First-principles data

Task: estimate the r2SCAN result for BaCuInSn2 (space group Imm2).
Answer: calculated band gap including spin-orbit coupling 0.00 eV